Simulation summary

bare Mo(110) surface, reaction [O]* + MoO2Cl2 → Cl* + [O]MoO2Cl* at a full inhibitor layer of acetic acid (bound by AcOH → C2H3O* + O* + ½ H2; 3.9 per nm²), 1.54 nm² cell / r2SCAN+rVV10 (remark: an unconfirmed saddle) / interatomic distance between the reacting molybdenum and oxygen atoms at the transition state 2.11 Å / shorter of the two Mo-Cl distances involved in the reaction at the transition state 2.57 Å / longer reacting Mo–Cl bond distance at the saddle point 3.48 Å
ZrCl4/hydroxylated m-HfO2(-111), OH density 2.3 nm⁻² terminal and 2.3 nm⁻² bridging, coverage 0.76 per nm², intact / RPA+rSE@PBEsol//r2SCAN+rVV10 (remark: not checked against measurements; at best metastable, as a reacted form is lower in r2SCAN+rVV10; a bond of the surface opens) / ΔE_ads (negative means binding) -3.14 eV
a-In–Ga–Zn–O with cation ratio In:Ga:Zn = 2:1:1, O atom (neighbours Ga at 1.83 Å (which has 4 O), Ga at 1.91 Å (5 O), In at 2.07 Å (6 O)), defect-free, quenched sample 6 / HSE06 ΔSCF on r2SCAN geometries (remark: not checked against measurements; a learned potential made the glass) / O 1s chemical shift in binding energy, referenced to the average of all O sites in the defect-free film 0.48 eV
gaseous AlHCl⁺, singlet, cation of: chlorohydridoaluminium / ωB97X-D3(BJ) / zero-point energy 0.221 eV
reaction SiH3CH3(g) → SiC(s) + 3 H2(g) / RPBE//rev-vdW-DF2 (remark: not checked against measurements) / electronic reaction energy ΔE_r 0.60 eV / thermodynamic driving force as ΔG of reaction at 200 °C, each gas at 1 bar -0.59 eV / thermodynamic driving force as ΔG of reaction at 300 °C, each gas at 1 bar -0.77 eV / thermodynamic driving force as ΔG of reaction at 400 °C, each gas at 1 bar -0.96 eV
H-terminated Si(100)-(2×1) (initially one H per dimer atom) with 3.4 H atoms per nm² replaced by F, recoil ejection of F from the surface, kick along the outward normal to the F atom, which has 1 F-Si bond to the surface and is outermost, 1.18 nm² cell at 0 K, one trajectory after a recoil of 6.824 eV / r2SCAN molecular dynamics / E_kin,⊥ of the F atom at 6.76 fs 5.22 eV / E_kin,⊥ of the F atom at 14.86 fs 3.35 eV / E_kin,⊥ of the F atom at 23.86 fs 2.12 eV / E_kin,⊥ of the F atom at 35.86 fs 1.35 eV / E_kin,⊥ of the F atom at 50.86 fs 0.93 eV / E_kin,⊥ of the F atom at 67.36 fs 0.75 eV
amorphous GaZnO_x (Ga/Zn = 5/1), O atom (bonded to 3 Ga and 1 Zn; 3.78 Å from the defect) at interstitial H (charge +1; as a hydroxyl; nearest metals Ga at 2.4 Å, Ga at 2.6 Å, Ga at 2.6 Å, Ga at 2.8 Å and Ga at 3.4 Å) / r²SCAN (remark: not checked against measurements; a learned potential made the glass; includes a lasting rearrangement of the glass; without the cell's charged background, about 0.2 eV higher per unit of positive charge; with the core hole its sign may differ) / initial-state oxygen 1s core-electron binding energy minus its mean value in the film without defects 0.44 eV / ΔE_B(O 1s, initial state) with respect to the same site in the defect-free cell 0.01 eV
amorphous InGaZnO4 quenched at 270 K/ps, O atom (bonded to 3 In and 1 Ga at 1.86 to 2.23 Å), defect-free, quenched sample 1 / r²SCAN (remark: such values missed their lab check; a learned potential made the glass) / electric quadrupole coupling constant C_Q of the O-17 nucleus 1.80 MHz / η_Q 0.67